DFT results

With r2SCAN, we obtain for Fe substituting for Ti in Ti3Al in P63/mmc (1 in 18) (remark: doubtful: the moment doesn't fit the electron count, so bands are partly filled on this k-mesh) a M_tot per cell of 3.487 μ_B and a largest local magnetic moment (spin contribution) of 2.857 μ_B. Calculations on the (100) surface plane of GaAl2PSb2 in Imm2 (4.2 Å slab) with GW (G₀W₀@r2SCAN) yield a calculated minimum direct energy gap of 3.203 eV.